Simulation summary

At the DFT-PBEsol level, the (11-20) facet of rhombohedral BiAlO3 (space group No. 161) (10.8 Å film) (remark: doubtful: it includes the strain energy of another functional's geometry) shows a surface formation energy of 1.6 J/m2.
According to PBE+D3(BJ), a free-standing 2D crystal of SnSSe (space group No. 31) (2 layers) has a conduction band minimum below the vacuum level of 5.3 eV.
According to HSE06@PBE, the (10-10) facet of ordered Mg0.5Cd0.5Se (space group No. 186) (11.2 Å film) has a conduction band minimum below the vacuum level of 4.4 eV.
According to DFT-PBEsol, the (100) facet of SiO2 (silicon(IV) oxide) (space group No. 4) (4.4 Å film) has an average nearest-neighbour interatomic distance of 1.633 Å, a slab thickness d between the centres of the outermost atoms of 2.276 Å and a smallest interatomic separation of 1.613 Å.
According to DFT-PBEsol, Fe2PtNi (space group Pmmm) has a formation enthalpy of -0.1 eV/atom.
According to HSE06@PBE, the (100) facet of ordered PbS0.8Se0.2 (space group No. 12) (6.2 Å film) (remark: doubtful: the step to a band edge, which was taken from another method's bands, may not hold here) has a conduction band minimum below the vacuum level of 3.8 eV.
At the HSE06@PBE level, a sheet of ZrSSe (space group P3m1) (3 layers) (remark: doubtful: the k-mesh, or the interpolation on it, may be too coarse) shows a calculated E_gap of 1.3 eV. When ZrSSe (P-3m1) is measured, the band gap is 1.46 eV (single crystal, n-type, approximate).
At the DFT-r2SCAN level, vacancy-ordered double perovskite rubidium hexabromostannate(IV) shows a cell length a of 10.76 Å. In experiments on it, a = 10.6 Å (J1_1 (K2PtCl6 type), diffraction).
According to DFT-r2SCAN, Ni-site Co (Co_Ni) in NiAl (nickel monoaluminide) (space group No. 166) (1 in 16) has an electronic DOS in a window of about ±0.4 eV centered on the Fermi energy of 0.511 states/eV per atom.
At the DFT (LDA) level, Ge substituting for Ag in hcp Ag (space group P63/mmc) (1 in 36) shows an electronic DOS in a window of about ±0.4 eV centered on the Fermi energy of 0.277 states/eV per atom.
At the DFT-r2SCAN level, rock-salt ScC (space group Fm-3m) shows an electronic DOS in a window of about ±0.4 eV centered on the Fermi energy of 0.671 states/eV per atom.
According to LDA (VWN), the (111) surface of L12 TaCo3 (space group Pm-3m) (4.1 Å film) (remark: doubtful: it includes the strain energy of another functional's geometry) has a surface formation energy of 3.1 J/m2.
According to DFT-PBE, the (100) facet of RuCuAl4 (space group No. 129) (8.3 Å film) has an E_vac − E_F of 4.1 eV.
At the DFT-PBEsol level, Si-site Al (Al_Si) in WSi2 (tungsten silicide) (space group No. 71) (under -0.5% of biaxial strain in the (100) plane, 1 in 18) (remark: doubtful) shows an electronic DOS in a window of about ±0.4 eV centered on the Fermi energy of 0.162 states/eV per atom.
According to DFT-PBEsol, ordered Li2Si0.5Ge0.5O3 (space group No. 8) has a longitudinal wave speed c_L in a polycrystal of 6.714 km/s, a transverse sound velocity v_t of the polycrystalline aggregate of 3.855 km/s and a Debye temperature from elastic wave velocities of 587.4 K.
At the DFT-PBE level, a neutral Si vacancy (next to 3 Mo, 5 Si and 2 W) in WMoSi4 (space group Cmmm) (36-atom cell, from the pure elements) shows a formation energy of 2.7 eV.